* monoclinic Ta₂NbGeSi₅ (C2): DFT-PBEsol electrical resistivity at 300 K 35.1 μΩ-cm
* tetragonal Sc₃Zn₂In (P4/mmm): DFT-PBEsol electrical resistivity at 300 K 34.2 μΩ-cm
* tetragonal YB₂C₂ (P4/mbm), using the LaB₂C₂ cell parameters: DFT-r2SCAN electrical resistivity at 300 K 34.1 μΩ-cm
* tetragonal ZrNiGe (P4/nmm): DFT-r2SCAN electrical resistivity at 300 K 38.8 μΩ-cm
* tetragonal ZrRuNiSi₂ (I-4m2): DFT-PBEsol electrical resistivity at 300 K 19.0 μΩ-cm
* orthorhombic NbVB₄ (Pmmm), superlattice with 1/1 periodicity: DFT-PBEsol electrical resistivity at 300 K 14.3 μΩ-cm
* monoclinic Ta₂WCN₂ (Pm), using the Ta₂NbCN₂ cell parameters: DFT-PBEsol electrical resistivity at 300 K 18.2 μΩ-cm
* W3MoC4 (Amm2): DFT-PBEsol electrical resistivity at 300 K 10.4 μΩ-cm
* Si4C3Ge (P-43m), +3% biaxial strain in the (001) plane: DFT-PBEsol (remark: doubtful) electrical resistivity at 300 K 46.5 μΩ-cm
* hexagonal V₂Cu₃Ir₃ (P-6m2): DFT-r2SCAN electrical resistivity at 300 K 37.0 μΩ-cm
* tetragonal LaCuAl₃ (I4mm): DFT-r2SCAN electrical resistivity at 300 K 14.2 μΩ-cm
* orthorhombic CaLaIrZn (Amm2): DFT-PBEsol electrical resistivity at 300 K 41.0 μΩ-cm